AM05 run on In2PSb (space group R3m) finished: N(E) within ~0.4 eV of EF = 0.071 states/eV per atom